Calculated properties

crystal  symmetry  case  method  remark  result
cubic Y2O3  Ia-3  Zn on Y's site, on the Y site with 6 O neighbours at a mean 2.28 Å, net spin 1 μB at charge 0 and 0 μB at charge -1  HSE06  the same atoms are lower as another defect  transition level above valence band (0/-1) 1.07 eV; transition level below conduction band (0/-1) 4.58 eV
C-type dysprosia  -  Co atom occupying a Dy lattice site, on the 8a site with 6 O neighbours at a mean 2.28 Å  r2SCAN with HSE06 band edges  less sure for a partly filled d or f shell; the host's gap may be too narrow; this method missed its lab check  transition level above valence band (+2/+1) 0.73 eV; transition level below conduction band (+2/+1) 4.72 eV; transition level above valence band (+1/0) 1.48 eV; transition level below conduction band (+1/0) 3.97 eV; transition level above valence band (0/-1) 2.42 eV; transition level below conduction band (0/-1) 3.03 eV
4H-silicon carbide  -  Ti atom occupying a Si lattice site paired with the Si vacancy (Ti_Si–V_Si), Si h site and Si k site, spin polarization 2 μB at q=0, 3 μB at q=-1, metastable atomic arrangement at q=0  HSE06  the same atoms are lower as another defect; may be a broken-symmetry spin state; the spin is unsure; the pair isn't bound at some charges  transition level above valence band (0/-1) 1.02 eV; transition level below conduction band (0/-1) 2.12 eV
rock-salt magnesium oxide  -  C atom occupying an O lattice site (C_O), N↑ − N↓ equivalent to 3 μB at q = +1 and 2 μB at q = 0  HISS  this method missed its lab check  transition level above valence band (+1/0) 3.10 eV; transition level below conduction band (+1/0) 4.71 eV
rhombohedral perovskite lanthanum aluminate  -  Cr atom occupying an Al lattice site (Cr_Al), energetically preferred configuration in each charge state  DD-r2SCAN  not checked against measurements  transition level above valence band (+1/0) 1.66 eV
wurtzite gallium nitride  -  P atom occupying a N lattice site paired with the Ga vacancy (P_N–V_Ga), N↑ − N↓ equivalent to 0 μB at q = -1 and 1 μB at q = -2  DD-r2SCAN  the same atoms are lower as another defect  transition level above valence band (-1/-2) 2.43 eV; transition level below conduction band (-1/-2) 1.26 eV
monoclinic Al7BN8  Cm  interstitial Co (Co_i), ordered phase of the alloy  G0W0 from r2SCAN + r2SCAN relaxation energies  a lower state may be missing; less sure for a partly filled d or f shell; the host's gap may be too narrow; not converged with the cell's size; not checked against measurements  transition level above valence band (0/-1) 4.57 eV
cubic boron arsenide  F-43m  As antisite on the B site paired with an As antisite on the B site (As_B–As_B), energetically preferred configuration in each charge state  r2SCAN  not checked against measurements  transition level above valence band (+1/0) 0.69 eV; pressure coefficient of the transition level's height above the valence band (+1/0) -1 meV/GPa; pressure coefficient of the transition level's depth below the conduction band (+1/0) -6 meV/GPa
monoclinic hafnium oxide  -  interstitial H paired with interstitial O (H_i–O_i), N↑ − N↓ equivalent to 1 μB at q = 0 and 0 μB at q = -1  HSE06  one charge is never the lowest (negative U)  transition level above valence band (0/-1) 1.62 eV; transition level below conduction band (0/-1) 4.10 eV
rutile GeO2  P42/mnm  interstitial Mn  r2SCAN with HSE06 band edges  a lower state may be missing; less sure for a partly filled d or f shell; the host's gap may be too narrow  transition level above valence band (+2/+1) 2.84 eV; transition level below conduction band (+2/+1) 0.91 eV
an extra La atom in hydrogenated amorphous silicon carbonitride (SiCN:H) with 21% H  -  mean over cells' lowest sites  r2SCAN+rVV10 on r2SCAN geometries  not checked against measurements; the glass is a bond-switching model; the guest binds to a flaw of the glass in some cells  transition level above valence band (+1/0) 2.15 eV
Zn interstitial in a-SiBCN with 8% H  -  ensemble mean over amorphous models, lowest-energy site in each  PBEsol on r2SCAN geometries  not checked against measurements; the glass is a bond-switching model; the guest binds to a flaw of the glass in some cells; charge or spin leaves the guest in some cells; this method may prefer other sites; a charge between them is left out, as it didn't stay on the guest  transition level above valence band (+2/0) 0.19 eV
CuAu-I ordered InGaAs2  P-4m2  Pd atom occupying a Ga lattice site (Pd_Ga), ordered alloy, lowest-energy configuration for each charge state  HSE06  the spin is unsure; not checked against measurements  transition level above valence band (0/-1) 0.35 eV; pressure coefficient of the transition level's height above the valence band (0/-1) 0 meV/GPa; pressure coefficient of the transition level's depth below the conduction band (0/-1) 104 meV/GPa
tetragonal zirconium silicate (ZrSiO4)  I4_1/amd  Ca atom occupying a Zr lattice site (Ca_Zr)  r2SCAN with HSE06 band edges + a polaron self-interaction correction  a charge may not be stable; the host's gap may be too narrow; the carriers probably lie mostly on the host's atoms  transition level above valence band (-1/-2) 1.34 eV; transition level below conduction band (-1/-2) 5.10 eV
(Te_S–V_S) pair, both in one S plane, in free-standing trigonal-prismatic (2H) monolayer MoS2  -  -  dielectric-dependent range-separated hybrid r2SCAN  a charge is only barely stable; such values missed their lab check  transition level above valence band (+1/0) 0.10 eV; transition level below conduction band (+1/0) 2.65 eV; transition level relative to the vacuum level (+1/0) -6.56 eV
α-alumina  R-3c  As atom occupying an Al lattice site (As_Al), N↑ − N↓ equivalent to 1 μB at q = +1 and 0 μB at q = 0  HISS  one charge is never the lowest (negative U); this method missed its lab check  transition level above valence band (+1/0) 4.06 eV; transition level below conduction band (+1/0) 5.38 eV